KAgTeO3 [No. 161] by r2SCAN+rVV10 -> E_f -1.1 eV per atom
zinc gallium selenide ZnGaSe2 [No. 156] by r2SCAN+D4 -> electron density-of-states effective mass 0.16 mₑ, minimum energy separation to the next conduction band for states near the CBM 1.04 eV, m*e along the lightest axis 0.15 mₑ, maximum directional electron effective mass 0.24 mₑ, splitting between the lowest and next conduction bands at the conduction band minimum 1.14 eV, hole density-of-states effective mass 1.32 mₑ
Mg4Pt5ZnGe5 [I-4] by DFT-PBEsol -> average volume per atom 18 A^3/atom
lanthanum titanium niobium oxide LaTiNbO6 [No. 33] by DFT (LDA) -> average volume per atom 12 A^3/atom
AgHgSBr [No. 51] by r2SCAN+rVV10 -> E_f -0.4 eV per atom
zirconium titanium nitride ZrTiN2 [No. 166] by PBEsol, fully quasi-harmonic -> PBEsol orientation-averaged coefficient of linear thermal expansion α at room temperature in the full quasiharmonic approximation 7.4 10⁻⁶/K
RbNaO [P4/nmm] by r2SCAN+rVV10 -> ρ_calc 3.96 g/cm^3, decomposition energy (negative if stable) -17 meV/atom, energy of cohesion 2.87 eV per atom
yttrium copper telluride YCuTe2 [No. 156] by DFT-r2SCAN (remark: without LO-TO splitting) -> highest Γ-point phonon frequency 184 1/cm
ScCuAsCl [No. 164] by DFT-HSE06 -> calculated direct band gap 1.97 eV
Lu2PtSi [Fm-3m] by DFT-r2SCAN -> magnetization M 0.0 μ_B/atom
KNaLuF5 [C2221] by r2SCAN+rVV10 -> magnetization M 0.0 μ_B/atom
Rb3YF6 [R3] by DFT-r2SCAN -> magnetization M 0.0 μ_B/atom
potassium gold fluoride KAuF6 [No. 148] by r2SCAN+rVV10 -> magnetization M 0.0 μ_B/atom
cesium manganese phosphide CsMnP [No. 129] by DFT-HSE06 -> calculated direct band gap 1.53 eV
LuY3O6 [Ia-3], temperature: 300 by Boltzmann equation in PET-MAD, on a structure that the potential relaxed and DFT didn't -> relative coherence contribution to the lattice thermal conductivity at room temperature (BTE, machine-learned potential) 7 %, τ_4ph⁻¹/τ_tot⁻¹ for heat-carrying phonons at room temperature (machine-learned potential, Boltzmann equation) 2 %, phonon mean-free-path at a normalised accumulated thermal conductivity of 0.5 at room temperature (Peierls–Boltzmann equation, ML interatomic potential) 114.4 nm
Ti2CdC MAX phase by DFT-PBEsol -> intrinsic (phonon-limited) resistivity along the easy transport direction at room temperature 13.14 μΩ cm, resistivity anisotropy ρ_max/ρ_min 4.47, Ziman resistivity ρe-ph at T = 77 K 2.31 μΩ cm, phonon-limited temperature coefficient of resistivity α (300 K) 0.40 % per K, electron mean free time in the Drude model at room temperature 16.6 fs, PBEsol plasma energy 4.07 eV
La-Pd-Bi compound LaPdBi2 [No. 129] by r2SCAN+rVV10 -> E_f -0.8 eV per atom
Li5NCl2 [No. 164] by DFT-r2SCAN -> ρ_calc 1.81 g/cm^3, decomposition energy (negative if stable) 11 meV/atom
strontium lanthanum scandium oxide SrLaScO4 [No. 63] by DFT-r2SCAN -> average volume per atom 15 A^3/atom
barium indium selenide BaIn2Se [No. 123] by r2SCAN+rVV10, from the optical spectrum -> Drude plasma frequency 4.70 eV
Mg-Hg-Cd compound MgHgCd [No. 107] by DFT-r2SCAN -> E_f -0.1 eV per atom
zircon-type LuPO4 [I41/amd] by r2SCAN, of the electrons alone, at long wavelengths -> refractive index 1.781, birefringence 0.093 [experiment: refractive index = 1.675 (at 589 nm, in the basal plane)]
potassium copper sulfide KCu2S2 [No. 139] by rev-vdW-DF2 -> magnetization M 0.0 μ_B/atom
lithium lead indium sulfide LiPb2InS4 [No. 12] by r2SCAN+rVV10 -> E_f -0.8 eV per atom